First-principles data

PBEsol predicts that AlLuSc$_2$O$_6$ (P$\bar{6}$m2, No. 187) has a conduction-band effective mass of 0.59 m0.

PBEsol gives rutile HfO2 (P42/mnm) a conduction-band effective mass of 0.72 m0.

SCAN predicts that lithium hexafluorozirconate (P$\bar{3}$1m, No. 162) (remark: doubtful) has a conduction-band effective mass of 4.49 m0.

LDA gives ZrSiC$_2$ (R3m, No. 160) a conduction-band effective mass of 0.48 m0.

RPBE predicts that ZnBe$_5$O$_6$ (Cm, No. 8) has a conduction-band effective mass of 0.56 m0.

PBEsol+D3(BJ) gives Ga$_4$TeSe$_3$ (P3m1, No. 156) (at 2 GPa) (remark: doubtful) a conduction-band effective mass of 0.08 m0.

r2SCAN gives AlInN$_2$ (P$\bar{6}$m2, No. 187) (at 16 GPa) a conduction-band effective mass of 0.20 m0.

r2SCAN gives MgVAsO6 (Cm) (at 3 GPa) (remark: doubtful) a conduction-band effective mass of 2.86 m0.

r2SCAN predicts that cubic cesium hexafluoroaluminate has a conduction-band effective mass of 0.44 m0.

WC gives MgZn3O4 (Amm2) a conduction-band effective mass of 0.22 m0.

r2SCAN gives cubic CsPbBr3 (Pm-3m) (+1.6% uniaxial strain along [111]) (remark: doubtful: the result may have an error that comes from the set-up or the analysis) a conduction-band effective mass of 0.23 m0.

PBE+U gives In$_4$ZnMgO$_8$ (F$\bar{4}$3m, No. 216) a conduction-band effective mass of 0.21 m0.